We ran optB88-vdW on orthorhombic ZrSi2O6 (space group C222) (under 5 GPa pressure) and found that its electron effective mass is 0.58 m_0. We ran TPSS on orthorhombic ordered Sn0.5Ge0.5O2 (space group Cmmm) (biaxially strained by +2.4% in the (100) plane, cell otherwise fixed) and found that its electron effective mass is 0.14 m_0. When rhombohedral zinc indium selenide Zn3In2Se6 (space group R3) is calculated with TASK, the electron effective mass is 0.21 m_0. We ran mBJ on gamma-TeO2 and found that its electron effective mass is 0.82 m_0.